## ordered In$_{0.5}$Ga$_{0.5}$S (Pnma)
HSE06 results
theoretical E$_g$: 2.42 eV

## Cu$_2$AuVSe$_4$ (P3$_1$)
r²SCAN results
theoretical E$_g$: 0.90 eV

## SrZn2F6 (P-31m)
DD-r2SCANH with spin-orbit coupling results
theoretical E$_g$: 10.79 eV

## ordered PbZr$_{0.75}$Ti$_{0.25}$O$_3$ (Pm)
HSE06 results
theoretical E$_g$: 3.92 eV

## rock-salt LaN (Fm-3m)
HSE06 results
theoretical E$_g$: 0.74 eV

## Al$_2$TiO$_5$ (Cm)
HSE06 results
theoretical E$_g$: 4.72 eV

## AlVO2(OH)2 (C2/m)
HSE06 results
theoretical E$_g$: 3.13 eV

## ScBO$_3$ (Cmcm)
DD-RSH-CAM results
theoretical E$_g$: 7.79 eV